DFT results

Task: estimate the HSE06 result for a neutral missing Te atom in HgZn<sub>2</sub>Se<sub>2</sub>Te [P3m1] (24 atoms per supercell, pure elements as reference) (remark: doubtful: it includes the strain energy of another functional's geometry).
Answer: formation enthalpy 1.89 eV

Task: estimate the BEEF-vdW result for TiCo<sub>5</sub> [Cmmm] (remark: doubtful: it includes the strain energy of another functional's geometry).
Answer: formation enthalpy -0.14 eV/atom

Q: What does WC give for Al<sub>5</sub>As<sub>3</sub>Se<sub>3</sub> [Pmm2]?
A: The volume per atom is 23.9 Å3/atom.

Q: What does PBEsol give for substitutional Cr on the Ni site in barium nickelate [P6<sub>3</sub>mc] (1/6 substitution)?
A: The length of lattice vector a is 5.602 angstrom, the c-axis length is 4.757 angstrom, the mean dopant-site bond length (CN = 6) is 1.888 angstrom and the ΔV/V (per-atom volumes) is -0.210 %.

Q: What does LDA give for the (100) surface of Ni7Cu3 [C2/m] (12.3 Å film)?
A: The average DOS within approximately ±0.2 eV of the Fermi level is 1.519 states/eV per atom, the spin polarisation near the Fermi level is -67.19 % and the highest spin moment of any atom is 0.626 Bohr magnetons.

Q: What does r²SCAN give for a neutral missing Rh atom in CrFe<sub>4</sub>Rh [F-43m] (24 atoms per supercell)?
A: The average DOS within approximately ±0.4 eV of the Fermi level is 1.086 states/eV per atom, the spin polarisation near the Fermi level is 12.27 % and the highest spin moment of any atom is 3.223 Bohr magnetons.

Q: What does r²SCAN-L give for Ti<sub>6</sub>Pb<sub>2</sub>O [P-3m1]?
A: The average DOS within approximately ±0.4 eV of the Fermi level is 1.023 states/eV per atom.

Q: What does PBEsol give for Ge substituting for In (4-fold site) in MgLa2Zn4In3 [C222] (1 in 9)?
A: The ΔE<sub>sub</sub> is -0.06 eV.

Q: What does PBEsol give for substitutional Ba on the Lu site in LiLuC<sub>2</sub>O<sub>6</sub> [R-3] (1/4 substitution)?
A: The ΔE<sub>sub</sub> is 3.43 eV.

Task: estimate the r²SCAN+rVV10 result for a neutral missing Ge atom (site 4 of 7) in ordered Ge<sub>0.875</sub>Si<sub>0.125</sub> [Pm] (32-atom simulation cell, Si-rich chemical potentials).
Answer: formation enthalpy 2.90 eV

Task: estimate the r²SCAN result for a (10-10) slab of IrRh<sub>2</sub>NiAl<sub>4</sub> [R-3m] (6.0 Å thick layer).
Answer: average distance from each atom to its closest neighbor 2.452 angstrom, film thickness t from the outermost nuclear positions 4.782 angstrom and smallest interatomic separation 2.315 angstrom

Q: What does HISS give for Na2SrSnI6 [R3]?
A: The calculated largest eigenvalue gap in the neighborhood of the Fermi level is 3.974 eV and the calculated HOMO-LUMO energy gap ΔE<sub>HL</sub> is 3.974 eV.

Q: What does PBEsol+DMFT give for PdTl<sub>2</sub>Cl<sub>6</sub> [Fm-3m]?
A: The max. long-lived d moment (PM state) is 0.000 Bohr magnetons and the largest equal-time local magnetic moment of any d shell is 1.067 Bohr magnetons.

Task: estimate the PBEsol result for a (100) slab of BaFeP [P4/nmm] (5.7 Å thick layer).
Answer: average DOS within approximately ±0.2 eV of the Fermi level 0.843 states/eV per atom, spin polarisation near the Fermi level -2.69 % and highest spin moment of any atom 0.594 Bohr magnetons

Q: What does r²SCAN give for InSeO3F(100) surface [P-1] (8.2 Å film)?
A: The calculated E<sub>g</sub> is 3.72 eV.

Task: estimate the LDA result for substitutional Se on the O site (next to 1 Ge and 1 Hf) in Sr<sub>3</sub>HfGe<sub>2</sub>O<sub>9</sub> [P-3m1] (1/27 substitution) (remark: doubtful: it includes the strain energy of another functional's geometry).
Answer: ΔE<sub>sub</sub> 6.68 eV